adsorbed CH3NC(CH3)NCH on Ru(0001) by rev-vdW-DF2 (remark: this method missed its lab check) => formation energy (against CH4(g), NH3(g) and H2(g)) 3.18 eV
SiO2 (amorphous, dried, strained and exposed Si, free OH: 1.4/nm²), C atom (in C2H6N; bonded to 3 H and N; one of 2 alike) of reacted Mo(NMe2)4 (split into C6H18MoN3 (on O) and C2H6N (on Si)), adsorption density 0.69 nm⁻² by r²SCAN ΔSCF on r²SCAN+rVV10 geometries (remark: not checked against measurements; one small patch, and a learned potential made the glass; the surface is metastable, as it has a lower form; other products may be lower) => core-level C 1s binding-energy shift (relative to C bonded to 3 H and N in gaseous Mo(NMe2)4) 0.39 eV, initial-state part of the C 1s shift (relative to C bonded to 3 H and N in gaseous Mo(NMe2)4) 0.76 eV, final-state (screening) part of the C 1s shift (relative to C bonded to 3 H and N in gaseous Mo(NMe2)4) -0.37 eV
bare Ir(111), ordered monolayer of the thiol C8H18S (R-SH → RS* + ½ H2, R = octyl) by r²SCAN+rVV10 on rev-vdW-DF2 geometries (remark: not checked against measurements; a thicker slab probably binds a little more strongly; a small difference, which magnifies errors) => reaction energy per added molecule (on going from 3.93 to 4.49 per nm², negative if favourable) -2.1 eV, reaction energy per added molecule (on going from 4.49 to 5.24 per nm², negative if favourable) -1.2 eV
an extra Ba atom in organosilicate glass (SiCOH) with CH2 as a quarter of its bridges, charge 0, mean over cells' lowest sites by DFT-r2SCAN (remark: the glass is a bond-switching model) => Bader charge of Ba 1.59 e, net spin moment 0 μB
Cu3Al in Pmmn, jump of one host Al atom into a neighboring Al vacancy, 4.19 Å jump with fractional vector -1, 0, 0, with the a axis shorter than b by LAK + a wind-force scattering model (remark: the same calculation in r2SCAN missed its lab check) => electron-wind coefficient K, the wind's effective charge times the resistivity (negative if pushed along the electron flow) (current along the jump) -46 μΩ cm
polar orthorhombic (Pca21) HfO2 with Cd on 3.12% of the cation sites and compensating vacancies on 1.56% of the O sites, stress-free, one quasi-random Hf31CdO63 cell, uniform polarization reversal with the polar and spacer layers swapping roles by HSE06 on r²SCAN+rVV10 geometries (remark: another path to the same state is lower) => computed band gap (at the transition state) 4.8 eV
beta-Si3N4 in P63/m, vacancy-O pair (V_Si–O_i), charge +3, spin 1/2, about C1 symmetry, nucleus: Si with 4 N at 1.71 to 1.77 Å, 2.68 Å from the atom with the most spin by DFT-HSE06 (remark: the isotropic part lacks core polarization) => principal ²⁹Si hyperfine value (smallest in size) -30.9 MHz, principal ²⁹Si hyperfine value (middle in size) -31.8 MHz, principal ²⁹Si hyperfine value (largest in size) -43.0 MHz
gas-phase reaction Ge(OtBu)2 → Ge(OH)(OtBu) + Me2C=CH2 by r²SCAN-D4//PBE0-D3(BJ) (remark: not checked against measurements) => activation enthalpy at 298 K (one step) 208.5 kJ/mol
oxygen vacancy (V_O) close to the interface between amorphous SiO2 and amorphous InGaZnO4 (model 2), 6.6 Å into the amorphous InGaZnO4 from interface 1, total charge 0, reaction: the O vacancy + H2 → 2 H on its cations by DFT-r2SCAN (remark: one path at one site in one model; only H's modes are counted; not checked against measurements) => zero-point correction to the forward barrier (with hydrogen) -0.066 eV, zero-point correction to the forward barrier (with deuterium) -0.047 eV, zero-point correction to the reverse barrier (with hydrogen) -0.040 eV, zero-point correction to the reverse barrier (with deuterium) -0.028 eV, zero-point correction to the reaction energy (with hydrogen) -0.027 eV, zero-point correction to the reaction energy (with deuterium) -0.019 eV
tetragonal (P42/nmc) HfO2:Co with Co at a cation-site fraction of 9.38% and compensating V_O at an O-site fraction of 4.69%, unstressed, disorder represented by a single Hf29Co3O61 quasirandom cell by DFT (LDA) (remark: the same calculation in r2SCAN+rVV10 missed its lab check; the tetragonal cell is distorted, and is tetragonal only on average) => energy relative to the polar Pca21 phase -37.5 meV per formula unit
rutile GeO2 in P42/mnm, S on O's site, neutral, 1e20 defects/cm³, averaged over directions by PBEsol (partly with r²SCAN force constants) + T-matrix and Boltzmann transport (remark: the same calculation in r2SCAN missed its lab check) => lattice thermal conductivity at 200 K 56.5 W/(m K), lattice thermal conductivity at 400 K 26.7 W/(m K), lattice thermal conductivity at 600 K 17.6 W/(m K)
low-density amorphous InGaZnO4 (5.24 g/cm³), In atom (bonded to 5 O; 3.31 Å from the defect) at an O vacancy holding one H (charge +1; as H on metal; the missing O was bonded to 2 Ga and 1 Zn; nearest metals Ga at 1.9 Å, Zn at 2.7 Å, Ga at 3.1 Å, Zn at 3.2 Å and Ga at 3.3 Å) by LAK on r²SCAN geometries (remark: such values missed their lab check, which had only other elements; a learned potential made the glass) => quadrupole coupling C_Q of ¹¹⁵In 336 MHz
rutile SnO2 with 7.0 substitutions per nm² (2 Cl for one O) on its originally clean (110) facet, 1.29 nm² surface cell by RPBE//r²SCAN+rVV10 (remark: a rebuilt layer, which a real surface needn't reach; sensitive to the slab's thickness) => shift of the vacuum level from the unmodified surface (against the potential deep in the slab) 0.65 eV
3C-SiC, C-site Ca (CaC), using elemental reference phases for the atomic chemical potentials by DFT-HSE06 (remark: not checked against measurements) => formation energy with Fermi level at valence band top (charge 0) 10.40 eV
CuAu-I Ga0.5Al0.5As, interstitial Ru (Ru_i), ordered phase of the alloy by r²SCAN with HSE06 band edges (remark: a lower state may be missing; less sure for a partly filled d or f shell) => transition level above valence band (+2/+1) 0.45 eV, transition level below conduction band (+2/+1) 1.40 eV, transition level above valence band (+1/0) 0.78 eV, transition level below conduction band (+1/0) 1.07 eV
gas-phase dissociation GaMe2 → GaMe + CH3 by B2GP-PLYP-D3(BJ)//ωB97X-D3(BJ) (remark: not checked against measurements) => bond dissociation energy at 0 K 1.38 eV
the reaction SiCl3F* → SiCl3* + F* on Si-terminated PtSi(011) (axes b < a < c) by RPBE//rev-vdW-DF2 => energy of the transition state relative to the gas-phase reactant 1.34 eV
HI adsorbed on Mo(111) by rev-vdW-DF2 (remark: this method missed its lab check on binding energies) => harmonic free energy of adsorption at 10 Pa (200 °C) 0.28 eV, harmonic free energy of adsorption at 10 Pa (300 °C) 0.50 eV, harmonic free energy of adsorption at 10 Pa (400 °C) 0.72 eV
gaseous LaCl2Br by PBE0-D3(BJ) => La-Cl distance (centre to ligand) 2.569 Å, La-Br distance (centre to ligand) 2.735 Å, intrinsic atomic orbital charge on the central La 1.17 e, Bader charge on the central La 2.08 e
MoSi2 in I4/mmm, freestanding 1.36 nm thick membrane with (110) surface orientation, made, conduction along [1-1-1] at 300 K, 6 atomic planes thick by PBEsol on rescaled r²SCAN geometries (remark: not checked against measurements) => ballistic conductance per width 5.87 G₀/nm, ballistic conductance per cross-sectional area 0.336 ×10¹⁵ S/m², ratio to the bulk's ballistic conductance per area 2.16, ratio to the bulk's conductivity (at the same constant relaxation time) 1.33
wurtzite GaN in P63mc, Ga-site Mn (MnGa), ground-state configuration in each charge state by DFT-HSE06 (remark: not checked against measurements) => transition level above the valence band top at a hydrostatic volume change of -1.5% (0/-1) 1.690 eV, transition level above the valence band top at a hydrostatic volume change of +1.5% (0/-1) 1.575 eV, transition level above the valence band top at -2% biaxial strain in the (001) plane (0/-1) 1.714 eV, transition level above the valence band top at +2% biaxial strain in the (001) plane (0/-1) 1.546 eV, transition level above the valence band top at -1% strain under uniaxial stress along [100] in the most favourable orientation (0/-1) 1.633 eV, transition level above the valence band top at +1% strain under uniaxial stress along [100] in the most favourable orientation (0/-1) 1.619 eV
OH adlayer on Si-terminated CoSi2(111), surface cell area 1.12 nm² by rev-vdW-DF2 (remark: the surface itself rearranges; lies above a mixture of thinner and denser layers in rev-vdW-DF2) => work function (11.7 per nm²) 4.83 eV, mean Bader charge per adsorbate (11.7 per nm²) -0.79 e
wurtzite Al0.67Sc0.33N with Ca on 4.17% of the cation sites and O on 4.17% of the anion sites, stress-free, one quasi-random Al30Sc16Ca2N46O2 cell by DFT-PBEsol (remark: the same calculation in r2SCAN+rVV10 missed its lab check) => electromechanical coupling kt² 30.1 %
gas-phase ion-pair formation e⁻ + PCl2(OtBu) → PCl2⁻ + OtBu⁺ (rearranged) + e⁻ by PBE0-D3(BJ)//ωB97X-D3(BJ) (remark: not checked against measurements) => thermochemical threshold energy at 0 K 7.92 eV